First-principles data

With HSEsol, we obtain for NiFe in P2/m a computed E_gap of 0.0 eV.